Computed values

Formula & Symmetry & Case & Theory & Remark & Result \\
\hline
baddeleyite-type hafnium oxide & - & manganese dopant on a hafnium site (Mn$_{\mathrm{Hf}}$), net magnetization 5 μB (q = +2), 4 μB (q = +1) & HISS & the spin is unsure; such values missed their lab check & Franck–Condon shift d$_{FC}$ in charge state +2, from the geometry of charge state +1 1.25 eV; dimensionless Huang–Rhys coupling constant S for the defect relaxing in charge state +2 from its charge +1 geometry 40; effective phonon frequency ħΩ for charge state +2 in the +2/+1 configuration coordinate diagram 26 meV; Franck–Condon shift d$_{FC}$ in charge state +1, from the geometry of charge state +2 1.24 eV; dimensionless Huang–Rhys coupling constant S for the defect relaxing in charge state +1 from its charge +2 geometry 40; effective phonon frequency ħΩ for charge state +1 in the +2/+1 configuration coordinate diagram 26 meV \\
beta-Si3N4 & P63/m & S on N's site, on the N site with 3 Si neighbours at a mean 1.73 Å, net spin 0 μB at charge +1 and 1 μB at charge 0 & HISS & one charge is never the lowest (negative U); such values missed their lab check & Franck–Condon shift d$_{FC}$ in charge state +1, from the geometry of charge state 0 2.87 eV \\